compound & case & theory & remark & result \\
\hline
thermal ALD of Rh on Rh(111) from Rh(C2H4)2Cp, then O2 & doses: 10 Pa for 2 s then 100 Pa for 10 s, with 5 s purges & a mean-field microkinetic model on rev-vdW-DF2 (worse than guessing on published processes) & this model missed its lab check; the model has no sink for the precursor's carbon, so any that stays limits growth; rests on which adsorbates are assumed to crowd each other; the precursor may go on decomposing, so the real window may end far lower; the film may be impure & lower limit of the ALD temperature window (scanned from 50 to 400 °C) 150 °C \\
thermal ALD of Ru on Ru(0001) from RuCl4, then Si2H6 & doses: 10 Pa for 2 s then 100 Pa for 10 s, with 5 s purges & a mean-field microkinetic model on optB88-vdW//rev-vdW-DF2 (worse than guessing on published processes) & this model missed its lab check; some by-products' volatility is assumed & lower limit of the ALD temperature window (scanned from 50 to 400 °C) 200 °C; upper edge of the ALD window within the scanned range of 50 to 400 °C 325 °C \\
thermal ALD of Ir on Ir(111) from Ir(EtCp)(chd), then O2, then H2 & doses: 10 Pa for 2 s then 100 Pa for 10 s then 100 Pa for 10 s, with 5 s purges, chd: 1,3-cyclohexadiene & a mean-field microkinetic model on optB88-vdW//rev-vdW-DF2 (worse than guessing on published processes) & this model missed its lab check; the model has no sink for the precursor's carbon, so any that stays limits growth & lower limit of the ALD temperature window (scanned from 50 to 400 °C) 300 °C \\